According to DFT-r2SCAN, SrYGe3 (#63) has an imaginary dielectric function ε2 (interband only) at 0.5 eV of 25, an imaginary dielectric function ε2 (interband only) at 0.75 eV of 28, an imaginary dielectric function ε2 (interband only) at 1 eV of 28, an imaginary dielectric function ε2 (interband only) at 1.25 eV of 23, an imaginary dielectric function ε2 (interband only) at 1.5 eV of 21 and an imaginary dielectric function ε2 (interband only) at 2 eV of 15.

At the DFT-r2SCAN level, Ba2Ga2Sn (#12) shows an E_f of -0.6 eV/atom.

According to DFT-r2SCAN, AgAu3Sn3 (#148) has a density of states at the Fermi level with spin-orbit coupling of 0.33 per eV per atom.

According to r²SCAN+U, ferric arsenate (FeAsO4) (#82) has a Fe-site Vzz of 0.71 ×10²¹ V/m², a quadrupole asymmetry parameter for iron of 0.00, an As-site Vzz of 0.00 ×10²¹ V/m², an O-site Vzz of 12.9 ×10²¹ V/m², a quadrupole asymmetry parameter for oxygen of 0.24 and a magnitude of CQ(O) of 7.97 MHz.

According to r²SCAN+rVV10 shifted to the HSE06 gap, C7H6N2 (#4) has a long-wavelength limit of the optical refractive index n∞ of 1.86, a high-frequency relative permittivity of 3.44, a refractive index at 589 nm of 1.92, a Δn (long-wavelength limit) of 0.455, a Δn(589 nm) of 0.517 and an Abbe number (νd) of 18.

At the DFT-r2SCAN level, La2Pt4Zn3Al (P-4m2) shows an E_f of -0.9 eV/atom.

At the DFT-r2SCAN level, YPdPt2Ga2 (#164) shows an Y-site Vzz of -3.87 ×10²¹ V/m², a quadrupole asymmetry parameter for yttrium of 0.00, a Pd-site Vzz of 1.89 ×10²¹ V/m², a quadrupole asymmetry parameter for palladium of 0.00, a magnitude of CQ(Pd) of 30.1 MHz and a maximum palladium nuclear quadrupole resonance (NQR) frequency of 9.03 MHz.

According to r²SCAN+U, MnSe2O5 (#60) has a dNN(Se–O) of 1.66 Å and a dNN(Mn–O) of 2.18 Å.